Calculated properties

PET-OMAD-S (machine-learned potential) predicts that In2AlPSb2 [I-4m2] has a shear modulus (Hill average) of 24.65 GPa, a Young's modulus (Hill average) of 63.62 GPa, an elastic constant C11 of 89.53 GPa, an elastic constant C12 of 22.70 GPa, an elastic constant C13 of 39.57 GPa and an elastic constant C33 of 72.28 GPa.
optB88-vdW predicts that CoPt₂NiSi₂ [#160] has a density of states within about 0.2 eV of the Fermi level of 0.360 states/eV per atom.
PET-OMat-S (machine-learned potential) gives Al2B3N5 [R3m] (at 20 GPa) a volume of 7.3 Å³ per atom.
r2SCAN predicts that MnCoNi10 [C2/m] has a density of states within about 0.4 eV of the Fermi level of 0.902 states/eV per atom, a spin polarisation near the Fermi level of -68.41 % and a largest spin moment on one atom of 3.596 μB.
r²SCAN0 gives Al3AsSb2 [P3m1] (at 1 GPa) a calculated band gap of 1.95 eV.
HSE06 gives titanium orthosilicate [#82] (+2% biaxial strain in the (001) plane) a calculated band gap of 5.70 eV.
r²SCAN+D3(BJ) predicts that InAl₃Ga₂N₆ [#8] has a highest zone-centre vibration of the computed cell of 767.3 cm⁻¹ and an energy of mixing from InGa5N6 and InAl5N6 in the P31m structure of -8.062 meV/atom.
r2SCAN gives Ta₂NbPd [#123] a density of 13.66 g/cm³, a mean distance to the nearest neighbour of 2.810 Å, a lattice constant a of 4.519 Å, a lattice constant c of 3.342 Å and a mean distance from the Pd site to its 8 nearest neighbours of 2.810 Å.